Formula, Space group, System, experiment, Method, Remark, Result
orthorhombic cadmium fluoride, Pnma, -, CdF2 (Fm-3m): density = 6.33 g/cm³ (298 K), r²SCAN, -, theoretical density 6.899 g cm⁻³; average nearest-neighbour interatomic distance 2.282 Å; a-axis length 5.850 Å; b-axis length 3.561 Å; lattice parameter c 6.951 Å; avg. NN distance at the Cd site (7 neighbors) 2.326 Å
tetragonal Cu5AgP, P4/mmm, "[110], [001] shear strain component = +6.75%", -, optB88-vdW, -, density of states N(E) averaged over approximately EF ± 0.2 eV 0.337 states/eV per atom; energy difference ΔE with respect to the unstrained lattice 5.783 meV per atom; tangential stress 1.949 GPa
Hf2Ti2C3, C2/m, -, -, WC, doubtful: it includes the strain energy of another functional's geometry, ΔHf -0.95 eV/atom
tetragonal Zr5GaCd2, I4/mcm, -, -, GGA-PBEsol, -, ΔHf -0.23 eV/atom
CaNb2S6, C2/m, -, -, BLYP, -, theoretical smallest direct gap 1.074 eV
CaS2C2O6Br6, R-3, -, -, SevenNet-0+D3(BJ) (machine-learned potential), -, Hill-averaged shear modulus GH 6.40 GPa; VRH-averaged elastic modulus E 17.30 GPa; elastic modulus C11 41.82 GPa; elastic modulus C12 14.66 GPa; elastic modulus C13 9.23 GPa; elastic modulus C33 28.94 GPa
rhombohedral Cd5Zn2Se7, R3m, (0001)-plane biaxial strain: +0.5%, -, HSE06, -, theoretical bandgap 1.59 eV
monoclinic TiZr2Se3Te2S, Cm, -, -, rev-vdW-DF2, -, ΔHf -1.17 eV/atom
orthorhombic ZrSn, Cmcm, -, -, r²SCAN, -, volume per atom 23.1 A^3/atom
orthorhombic C4H11NO2Te, Pmn2_1, -, -, rVV10, -, orientationally averaged effective hole mass (harmonic average) 1.397 m0
α-tin monosulfide, Pnma, (001)-plane biaxial strain: -0.8%, "unstrained SnS (Pnma): electron mass = 0.45 m_e (density-of-states, approximate)", LAK, -, electron effective mass m* 0.31 m0
rhombohedral La2FeTe, R-3m, -, -, r²SCAN, -, net spin moment 0.19 μB/atom
triclinic C6H16O14, P-1, under 0.5 GPa pressure, -, rVV10, -, orientationally averaged effective hole mass (harmonic average) 1.868 m0
hexagonal Co3Ni, P-6m2, (0001)-plane biaxial strain: -0.5%, -, PBEsol+SOC, -, net spin moment 1.38 μB/atom
monoclinic Cr3WB4, Pc, "(001)-plane biaxial strain: +2.4%, cell clamped out of plane", -, r²SCAN, -, density of states N(E) averaged over approximately EF ± 0.4 eV 0.582 states/eV per atom; energy difference ΔE with respect to the unstrained lattice 23.58 meV per atom; direction-averaged in-plane stress σip (positive for tension) 16.91 GPa
tetragonal CsKVF2Br4, I-4m2, at the lattice parameters of CsRbVF2Br4, -, HSE06, -, net spin moment 0.11 μB/atom